Crystal	Space group	Method	Remark	Formation enthalpy [eV/atom]
LiSrCuClF5	#1	TM	doubtful: it includes the strain energy of another functional's geometry	-2.49